Computed values

Calculations on a 2D form of CrPS3Te [C2/m] (2 layers thick) with HISS yield a largest atomic spin magnetic moment of 3.042 μB.
With r2SCAN+rVV10, we obtain for Cs2MnF2Cl4 [I4/mmm] a largest atomic spin magnetic moment of 2.675 μB.
With BLYP, we obtain for Mg2MnSe3 [Cm] (remark: not the ground state) a largest atomic spin magnetic moment of 4.592 μB.
With TASK, we obtain for FrRuF6 [R-3m] a largest atomic spin magnetic moment of 2.262 μB.
With DFT-HSE06, we obtain for a 2D form of ZnMoF6 [C2/m] (1 monolayer) a largest atomic spin magnetic moment of 1.277 μB.
Calculations on a sheet of NiS6F2 [C2/m] (1 layer) with rVV10 (remark: not the ground state) yield a largest atomic spin magnetic moment of 1.533 μB.
With DFT-PBEsol, we obtain for the LiCrSe2 (10-10) surface [P-3m1] (film 9.5 angstroms in thickness) a largest atomic spin magnetic moment of 2.913 μB.
With DFT (LDA), we obtain for the (010) surface of Rb2P2MnS6 [P21/c] (18.3 Å film) a largest atomic spin magnetic moment of 4.674 μB.
With vdW-DF-cx, we obtain for Cs2NaMnH6 [P-3m1] a largest atomic spin magnetic moment of 2.054 μB.
Calculations on substitutional W on the Sr site (5-fold site) in Sr5O4 [I4/m] (on 1 of 20 sublattice sites) with HISS (remark: doubtful: differences from other cells or methods may come from unequal k-meshes, smearings or other settings) yield a largest atomic spin magnetic moment of 1.905 μB.
Calculations on a neutral Sr vacancy (site 2 of 3) in Sr6Sn2O [P21/c] (36-atom cell) with HSEsol yield a largest atomic spin magnetic moment of 0.030 μB.
Calculations on SrLa2RuO6 [R-3] with HLE16 yield a largest atomic spin magnetic moment of 1.717 μB.
Calculations on substitutional Li on the Se site (site 1 of 2) in 2H ε-gallium selenide (on 1 of 16 sublattice sites) with r2SCAN+D3(BJ)-ATM yield a largest atomic spin magnetic moment of 0.094 μB.
With DFT-HSE06, we obtain for a film, in (010) orientation, of Ti3V2C5 (thickness ≈ 8 Å, Cr substituted for the outermost Ti) (remark: doubtful) a largest atomic spin magnetic moment of 1.841 μB.
Calculations on the RuInO4 (001) surface [P2/c] (film 10.4 angstroms in thickness) with HSEsol (remark: not the ground state) yield a largest atomic spin magnetic moment of 1.686 μB.
Calculations on NpOSe [P4/nmm] with PBEsol+SOC yield a largest atomic spin magnetic moment of 2.803 μB and a maximum on-site orbital magnetic moment (absolute value) of 2.423 μB.